With PET-MAD-S 1.6 (machine-learned potential), we obtain for neutral interstitial Ca (Ca_i) in SnIn2CaO6 in R3 (30-atom cell, from the pure elements) a formation energy of 0.59 eV.
With BLYP, we obtain for the neutral N vacancy (V_N) (site 4 of 4) in Al2InN3 in R3 (24-atom cell) (remark: doubtful) a net spin moment of the cell of 0.119 μB and a largest spin moment on one atom of 0.009 μB.
Calculations on Na on the Ba site (Na_Ba) in RuLaBa2O6 in P-1 (1 in 6) with PET-OMat-S+D3(BJ) (machine-learned potential) (remark: not the ground state) yield a substitution energy of 3.45 eV.
With DFT-HSE06, we obtain for Y on the Bi site (Y_Bi) (site 1 of 2) in Bi2SrO4 in C2/m (25% Y) a computed widest gap near the Fermi level of 3.471 eV and a computed gap between filled and empty levels of 3.471 eV.
Calculations on HfTeH2 in R3m with sX-LDA yield a computed band gap of 0.47 eV.
With DFT-HSE06, we obtain for Ni2VSi3 in P-4m2 a density of states within about 0.4 eV of the Fermi level of 0.411 states/eV per atom.
Calculations on Ag4Ge2S4TeSe in Cm with DFT-r2SCAN yield a volume of 24.3 Å³ per atom.
With N12, we obtain for Au2ScY2(101) surface in P4/mbm (11.8 Å film) (remark: doubtful: it includes the strain energy of another functional's geometry) a surface energy of 1.26 J/m².
Calculations on Hf on the Zr site (Hf_Zr) (14-fold site) in Zr3GeN in Cmcm (1 in 18) with DFT-HSE06 yield a substitution energy of 0.16 eV.
With DFT-HSE06, we obtain for tetragonal perovskite cesium strontium chloride(100) surface (15.5 Å film) an electron affinity of 1.78 eV.
With DFT-PBEsol, we obtain for PtTi6Te2 in P-62m a density of states within about 0.2 eV of the Fermi level of 0.745 states/eV per atom, a shear modulus (Hill average) of 57.66 GPa, a Young's modulus (Hill average) of 151.6 GPa, an elastic constant C11 of 220.3 GPa, an elastic constant C12 of 113.4 GPa and an elastic constant C13 of 93.98 GPa.
Calculations on PdPt5AlIn in Immm with SCAN+rVV10 yield a formation energy of -0.62 eV per atom.
Calculations on Al on the Pt site (Al_Pt) in PtRu2Sc3 in P-3m1 (1 in 6) with DFT-PBEsol yield a density of states within about 0.4 eV of the Fermi level of 0.395 states/eV per atom.
With DFT-PBEsol, we obtain for the (100) surface of TiFe2Al5 in I4/mmm (7.8 Å film) a density of states within about 0.2 eV of the Fermi level of 0.900 states/eV per atom, a spin polarisation near the Fermi level of -32.46 % and a largest spin moment on one atom of 2.239 μB.
Calculations on V2TiBaO8(110) surface in C2/m (14.1 Å film) with DFT-HSE06 yield an electron affinity of 3.55 eV.
Calculations on LaCa in P4/nmm with DFT-r2SCAN yield a lattice constant a of 3.806 Å, a lattice constant c of 11.16 Å, a density of 3.679 g/cm³, a mean distance to the nearest neighbour of 3.736 Å and a shortest distance between two atoms of 3.666 Å.
With r2SCAN+D3(BJ)-ATM+SOC, we obtain for a neutral S-on-Te antisite (S_Te) (next to 3 Hg and 1 Zn) in Zn2HgSTe2 in P3m1 (24-atom cell) a computed gap between filled and empty levels of 0.000 eV.
With DFT-PBEsol, we obtain for FeTlBr3(001) surface in Pnma (7.5 Å film) a density of states within about 0.2 eV of the Fermi level of 0.746 states/eV per atom, a spin polarisation near the Fermi level of -100 % and a largest spin moment on one atom of 3.476 μB.
Calculations on the (100) surface of MgNiP in P4/nmm (5.6 Å film) with DFT-r2SCAN yield a density of states within about 0.2 eV of the Fermi level of 0.597 states/eV per atom.
Calculations on NiCo3Ge8 in C2 with DFT-PBEsol yield a density of states within about 0.4 eV of the Fermi level of 0.355 states/eV per atom.
With DFT-HSE06, we obtain for Na on the Sr site (Na_Sr) in SnSrBaO4 in Cmcm (1 in 6) (remark: doubtful: it includes the strain energy of another functional's geometry) a substitution energy of 5.21 eV.
With DFT-PBEsol, we obtain for Li substituting for Ag in LaAg4Zn in F-43m (1 in 16) a density of states within about 0.4 eV of the Fermi level of 0.457 states/eV per atom.
Calculations on vanadium on the Fe site in a sheet of NiFe2Te2 (1 in 8) with DFT-r2SCAN (remark: doubtful) yield a substitution energy of -0.83 eV.
With rVV10, we obtain for titanium monosilicide(100) surface in Cmmm (12.6 Å film) a work function of 4.07 eV.
With HISS, we obtain for lacunar spinel V4GeSe8(001) surface in F-43m (10.0 Å film) a largest spin moment on one atom of 2.073 μB.
With DFT-HSE06, we obtain for Pd8SbP2(100) surface in C2/m (7.1 Å film) a work function of 4.74 eV.
Calculations on Ir on the Co site (Ir_Co) (site 2 of 3) in Co3Lu in C2/m (1 in 27) with DFT-PBEsol yield a lattice constant a of 8.402 Å, a lattice constant b of 4.850 Å, a lattice constant c of 8.441 Å, a mean distance from the doped site to its 6 nearest neighbours of 2.471 Å and a change in volume per atom of 1.027 %.
With DFT-PBEsol, we obtain for the (10-10) surface of ScGaO3 in P63/mmc (11.4 Å film) an electron affinity of 3.53 eV.
Calculations on FeRuTiGe(110) surface in F-43m (6.2 Å film) with r2SCAN+rVV10 (remark: doubtful) yield a work function of 4.55 eV.
With DFT-PBEsol, we obtain for AlY2Mg in P4/mmm a density of states within about 0.4 eV of the Fermi level of 0.734 states/eV per atom.
Calculations on Zr2InAl in I4/mmm with DFT-HSE06 (remark: doubtful: it includes the strain energy of another functional's geometry) yield a formation energy of -0.44 eV per atom.
With LAK, we obtain for VAgLiKO4 in I-4 a mean electron effective mass of 1.54 electron masses.